{"formula": "low-density amorphous InGaZnO4 (5.53 g/cm³)", "case": "O atom (bonded to 1 In and 2 Ga at 1.83 to 2.16 Å), defect-free, quenched sample 4", "xc": "HSE06 on r²SCAN geometries", "remark": "such values missed their lab check; a learned potential made the glass", "quadrupole coupling C_Q of ¹⁷O [MHz]": 4.05}